{"formula": "hydroxylated α-cristobalite SiO2(101) (4.9 OH/nm², single silanols)", "case": "etch step (*O)SiF3 + HF(g) + H2O(g) → *OH + H2O(g) + SiF4(g) (HF breaking the last Si-O back bond, with H2O as the proton's relay), 1.63 nm² surface cell", "xc": "HSE06-D3(BJ)//r2SCAN+rVV10 with a ωB97M-V cluster correction", "remark": "r2SCAN+rVV10 missed its lab check on barriers; a barrierless path may exist; a higher saddle may lie on the way; the saddle covers only a later part of the step; the saddle covers only part of the step", "forward barrier from the adsorbed state [eV]": 0.56, "transition-state energy relative to the separated reactants [eV]": -0.67, "activation energy of the reverse reaction starting from the adsorbed products [eV]": 0.37, "overall activation energy (maximum energy rise from any state to any later state, desorption included) [eV]": 1.32}